First-principles data

With r2SCAN, we obtain for a dilute Ga solute in Co2Si (Pnma) (remark: it replaces Si) a heat of solution at saturation of 0.57 eV and a change of volume of 2.8 Å³ per solute atom.
Calculations on hydrogen at an interstitial site (Hᵢ) in MgAl₂S₄ (No. 166) with HSE06 yield a transition level above valence band (+1/-1) of 1.44 eV and a transition level below conduction band (+1/-1) of 1.54 eV.